Q: What does RPBE give for Heusler Cu2HfAl (Fm-3m) (remark: not checked against measurements)?
A: The product ρλ of resistivity and mean free path (constant mean free path) is 12.1 ×10⁻¹⁶ Ω m².

Task: estimate the LAK result for NiPdGe (P4/nmm) (r2SCAN structure).
Answer: product ρλ of resistivity and mean free path (constant mean free path, along a) 25.6 ×10⁻¹⁶ Ω m², product ρλ of resistivity and mean free path (constant mean free path, along c) 30.1 ×10⁻¹⁶ Ω m² and product ρλ of resistivity and mean free path (constant mean free path, from the conductivity's mean over directions) 26.9 ×10⁻¹⁶ Ω m²

Task: estimate the LAK result for ScPdZn (Cmcm) (r2SCAN structure, axes a < c < b).
Answer: product ρλ of resistivity and mean free path (constant mean free path, along a) 10.3 ×10⁻¹⁶ Ω m², product ρλ of resistivity and mean free path (constant mean free path, along b) 12.8 ×10⁻¹⁶ Ω m², product ρλ of resistivity and mean free path (constant mean free path, along c) 14.1 ×10⁻¹⁶ Ω m² and product ρλ of resistivity and mean free path (constant mean free path, from the conductivity's mean over directions) 12.2 ×10⁻¹⁶ Ω m²

Task: estimate the HSE06 result for Zr2SnC MAX phase (P63/mmc) (r2SCAN structure).
Answer: product ρλ of resistivity and mean free path (constant mean free path, along a) 12.4 ×10⁻¹⁶ Ω m², product ρλ of resistivity and mean free path (constant mean free path, along c) 23.9 ×10⁻¹⁶ Ω m² and product ρλ of resistivity and mean free path (constant mean free path, from the conductivity's mean over directions) 14.8 ×10⁻¹⁶ Ω m²

Task: estimate the HSE06 result for Sc2Ni2Sn (P4/mbm) (r2SCAN structure).
Answer: product ρλ of resistivity and mean free path (constant mean free path, along a) 20.5 ×10⁻¹⁶ Ω m², product ρλ of resistivity and mean free path (constant mean free path, along c) 8.30 ×10⁻¹⁶ Ω m² and product ρλ of resistivity and mean free path (constant mean free path, from the conductivity's mean over directions) 13.8 ×10⁻¹⁶ Ω m²

Q: What does LAK give for PdSe (P42/m) (r2SCAN structure) (remark: its Fermi surface is small, so slight doping could change this greatly; it has a gap, or nearly one, in some functional, so may be no metal)?
A: The product ρλ of resistivity and mean free path (constant mean free path, along a) is 1200 ×10⁻¹⁶ Ω m², the product ρλ of resistivity and mean free path (constant mean free path, along c) is 994 ×10⁻¹⁶ Ω m² and the product ρλ of resistivity and mean free path (constant mean free path, from the conductivity's mean over directions) is 1120 ×10⁻¹⁶ Ω m².

Task: estimate the LAK result for Cu2Cd Laves phase (P63/mmc) (remark: not checked against measurements).
Answer: product ρλ of resistivity and mean free path (constant mean free path, along a) 9.08 ×10⁻¹⁶ Ω m², product ρλ of resistivity and mean free path (constant mean free path, along c) 11.0 ×10⁻¹⁶ Ω m² and product ρλ of resistivity and mean free path (constant mean free path, averaged over directions) 9.65 ×10⁻¹⁶ Ω m²

Task: estimate the TASK result for B2 ScAl (Pm-3m) (remark: not checked against measurements).
Answer: product ρλ of resistivity and mean free path (constant mean free path) 21.2 ×10⁻¹⁶ Ω m²

Task: estimate the PBEsol result for Ca (Im-3m) (remark: not checked against measurements; the lattice has imaginary phonons at 295 K in one or more functionals).
Answer: product ρλ of resistivity and mean free path (constant mean free path) 15.4 ×10⁻¹⁶ Ω m²

Task: estimate the PBEsol result for Li2AuTl (F-43m) (r2SCAN structure) (remark: the lattice has imaginary phonons at 295 K in one or more functionals).
Answer: product ρλ of resistivity and mean free path (constant mean free path) 10.7 ×10⁻¹⁶ Ω m²

Q: What does PBEsol give for TaIrSi (Pnma) (r2SCAN structure, axes b < a < c)?
A: The product ρλ of resistivity and mean free path (constant mean free path, along a) is 50.1 ×10⁻¹⁶ Ω m², the product ρλ of resistivity and mean free path (constant mean free path, along b) is 33.7 ×10⁻¹⁶ Ω m², the product ρλ of resistivity and mean free path (constant mean free path, along c) is 57.3 ×10⁻¹⁶ Ω m² and the product ρλ of resistivity and mean free path (constant mean free path, from the conductivity's mean over directions) is 44.8 ×10⁻¹⁶ Ω m².

Q: What does r2SCAN give for Y3Pd4 (R-3) (r2SCAN structure)?
A: The product ρλ of resistivity and mean free path (constant mean free path, along a) is 27.2 ×10⁻¹⁶ Ω m², the product ρλ of resistivity and mean free path (constant mean free path, along c) is 22.9 ×10⁻¹⁶ Ω m² and the product ρλ of resistivity and mean free path (constant mean free path, from the conductivity's mean over directions) is 25.6 ×10⁻¹⁶ Ω m².

Task: estimate the PBEsol result for YRh2Si (P63/mmc) (r2SCAN structure).
Answer: product ρλ of resistivity and mean free path (constant mean free path, along a) 57.2 ×10⁻¹⁶ Ω m², product ρλ of resistivity and mean free path (constant mean free path, along c) 11.7 ×10⁻¹⁶ Ω m² and product ρλ of resistivity and mean free path (constant mean free path, from the conductivity's mean over directions) 24.8 ×10⁻¹⁶ Ω m²

Q: What does LAK give for KSn2 (P63/mmc) (r2SCAN structure)?
A: The product ρλ of resistivity and mean free path (constant mean free path, along a) is 16.3 ×10⁻¹⁶ Ω m², the product ρλ of resistivity and mean free path (constant mean free path, along c) is 18.2 ×10⁻¹⁶ Ω m² and the product ρλ of resistivity and mean free path (constant mean free path, from the conductivity's mean over directions) is 16.9 ×10⁻¹⁶ Ω m².

Q: What does r2SCAN with spin–orbit coupling give for Ca3Tl5 (Cmcm) (r2SCAN structure, axes b < a < c)?
A: The product ρλ of resistivity and mean free path (constant mean free path, along a) is 34.2 ×10⁻¹⁶ Ω m², the product ρλ of resistivity and mean free path (constant mean free path, along b) is 28.5 ×10⁻¹⁶ Ω m², the product ρλ of resistivity and mean free path (constant mean free path, along c) is 43.0 ×10⁻¹⁶ Ω m² and the product ρλ of resistivity and mean free path (constant mean free path, from the conductivity's mean over directions) is 34.2 ×10⁻¹⁶ Ω m².

Task: estimate the PBEsol result for La3GaBr3 (Pm-3m) (r2SCAN structure) (remark: without dispersion, so weakly bound layers or chains may lie too far apart).
Answer: product ρλ of resistivity and mean free path (constant mean free path) 48.1 ×10⁻¹⁶ Ω m²

Task: estimate the PBEsol result for CaGaGe (P63/mmc) (r2SCAN structure).
Answer: product ρλ of resistivity and mean free path (constant mean free path, along a) 48.9 ×10⁻¹⁶ Ω m², product ρλ of resistivity and mean free path (constant mean free path, along c) 25.1 ×10⁻¹⁶ Ω m² and product ρλ of resistivity and mean free path (constant mean free path, from the conductivity's mean over directions) 37.2 ×10⁻¹⁶ Ω m²

Task: estimate the HSE06 result for Pd5AlI2 (I4/mmm) (r2SCAN structure) (remark: without dispersion, so weakly bound layers or chains may lie too far apart).
Answer: product ρλ of resistivity and mean free path (constant mean free path, along a) 30.6 ×10⁻¹⁶ Ω m², product ρλ of resistivity and mean free path (constant mean free path, along c) 297 ×10⁻¹⁶ Ω m² and product ρλ of resistivity and mean free path (constant mean free path, from the conductivity's mean over directions) 43.7 ×10⁻¹⁶ Ω m²

Task: estimate the TASK result for CaCu5-type SrCu5 (P6/mmm) (remark: not checked against measurements).
Answer: product ρλ of resistivity and mean free path (constant mean free path, along a) 15.6 ×10⁻¹⁶ Ω m², product ρλ of resistivity and mean free path (constant mean free path, along c) 7.02 ×10⁻¹⁶ Ω m² and product ρλ of resistivity and mean free path (constant mean free path, averaged over directions) 11.1 ×10⁻¹⁶ Ω m²

Q: What does r2SCAN with spin–orbit coupling give for LuRuB4 (Pbam) (r2SCAN structure, axes c < a < b)?
A: The product ρλ of resistivity and mean free path (constant mean free path, along a) is 26.8 ×10⁻¹⁶ Ω m², the product ρλ of resistivity and mean free path (constant mean free path, along b) is 30.0 ×10⁻¹⁶ Ω m², the product ρλ of resistivity and mean free path (constant mean free path, along c) is 34.0 ×10⁻¹⁶ Ω m² and the product ρλ of resistivity and mean free path (constant mean free path, from the conductivity's mean over directions) is 30.0 ×10⁻¹⁶ Ω m².

Q: What does LAK give for Hf2Pd (I4/mmm) (r2SCAN structure)?
A: The product ρλ of resistivity and mean free path (constant mean free path, along a) is 11.8 ×10⁻¹⁶ Ω m², the product ρλ of resistivity and mean free path (constant mean free path, along c) is 12.8 ×10⁻¹⁶ Ω m² and the product ρλ of resistivity and mean free path (constant mean free path, from the conductivity's mean over directions) is 12.1 ×10⁻¹⁶ Ω m².

Q: What does HSE06 give for CaRhSn2 (Cmcm) (r2SCAN structure, axes a < c < b)?
A: The product ρλ of resistivity and mean free path (constant mean free path, along a) is 15.6 ×10⁻¹⁶ Ω m², the product ρλ of resistivity and mean free path (constant mean free path, along b) is 24.5 ×10⁻¹⁶ Ω m², the product ρλ of resistivity and mean free path (constant mean free path, along c) is 19.7 ×10⁻¹⁶ Ω m² and the product ρλ of resistivity and mean free path (constant mean free path, from the conductivity's mean over directions) is 19.2 ×10⁻¹⁶ Ω m².

Task: estimate the TASK result for LuRu (Pm-3m) (remark: not checked against measurements).
Answer: product ρλ of resistivity and mean free path (constant mean free path) 7.04 ×10⁻¹⁶ Ω m²

Q: What does PBEsol give for C15 LaNi2 (Fd-3m) (r2SCAN structure)?
A: The product ρλ of resistivity and mean free path (constant mean free path) is 15.9 ×10⁻¹⁶ Ω m².

Task: estimate the PBEsol result for tetragonal BaNi2As2 (I4/mmm) (r2SCAN structure).
Answer: product ρλ of resistivity and mean free path (constant mean free path, along a) 8.88 ×10⁻¹⁶ Ω m², product ρλ of resistivity and mean free path (constant mean free path, along c) 24.8 ×10⁻¹⁶ Ω m² and product ρλ of resistivity and mean free path (constant mean free path, from the conductivity's mean over directions) 11.3 ×10⁻¹⁶ Ω m²

Q: What does LAK give for hexagonal ZrRuP (r2SCAN structure)?
A: The product ρλ of resistivity and mean free path (constant mean free path, along a) is 31.4 ×10⁻¹⁶ Ω m², the product ρλ of resistivity and mean free path (constant mean free path, along c) is 7.81 ×10⁻¹⁶ Ω m² and the product ρλ of resistivity and mean free path (constant mean free path, from the conductivity's mean over directions) is 15.7 ×10⁻¹⁶ Ω m².

Task: estimate the LAK result for NbRh (Pmma) (r2SCAN structure, axes b < c < a).
Answer: product ρλ of resistivity and mean free path (constant mean free path, along a) 12.1 ×10⁻¹⁶ Ω m², product ρλ of resistivity and mean free path (constant mean free path, along b) 6.67 ×10⁻¹⁶ Ω m², product ρλ of resistivity and mean free path (constant mean free path, along c) 7.64 ×10⁻¹⁶ Ω m² and product ρλ of resistivity and mean free path (constant mean free path, from the conductivity's mean over directions) 8.25 ×10⁻¹⁶ Ω m²

Task: estimate the RPBE result for Mo3B2 (P4/mbm) (remark: not checked against measurements).
Answer: product ρλ of resistivity and mean free path (constant mean free path, along a) 8.26 ×10⁻¹⁶ Ω m², product ρλ of resistivity and mean free path (constant mean free path, along c) 11.1 ×10⁻¹⁶ Ω m² and product ρλ of resistivity and mean free path (constant mean free path, averaged over directions) 9.03 ×10⁻¹⁶ Ω m²

Task: estimate the PBEsol result for BaIr2P2 (I4/mmm) (r2SCAN structure).
Answer: product ρλ of resistivity and mean free path (constant mean free path, along a) 14.6 ×10⁻¹⁶ Ω m², product ρλ of resistivity and mean free path (constant mean free path, along c) 14.6 ×10⁻¹⁶ Ω m² and product ρλ of resistivity and mean free path (constant mean free path, from the conductivity's mean over directions) 14.6 ×10⁻¹⁶ Ω m²

Q: What does HSE06 give for Cu3P (P63cm) (r2SCAN structure)?
A: The product ρλ of resistivity and mean free path (constant mean free path, along a) is 81.5 ×10⁻¹⁶ Ω m², the product ρλ of resistivity and mean free path (constant mean free path, along c) is 91.7 ×10⁻¹⁶ Ω m² and the product ρλ of resistivity and mean free path (constant mean free path, from the conductivity's mean over directions) is 84.7 ×10⁻¹⁶ Ω m².

Task: estimate the HSE06 result for HfIrGe (Pnma) (r2SCAN structure, axes b < a < c).
Answer: product ρλ of resistivity and mean free path (constant mean free path, along a) 24.3 ×10⁻¹⁶ Ω m², product ρλ of resistivity and mean free path (constant mean free path, along b) 20.3 ×10⁻¹⁶ Ω m², product ρλ of resistivity and mean free path (constant mean free path, along c) 15.5 ×10⁻¹⁶ Ω m² and product ρλ of resistivity and mean free path (constant mean free path, from the conductivity's mean over directions) 19.4 ×10⁻¹⁶ Ω m²

Task: estimate the r2SCAN with spin–orbit coupling result for LuCoGa5 (P4/mmm) (r2SCAN structure).
Answer: product ρλ of resistivity and mean free path (constant mean free path, along a) 14.1 ×10⁻¹⁶ Ω m², product ρλ of resistivity and mean free path (constant mean free path, along c) 26.2 ×10⁻¹⁶ Ω m² and product ρλ of resistivity and mean free path (constant mean free path, from the conductivity's mean over directions) 16.6 ×10⁻¹⁶ Ω m²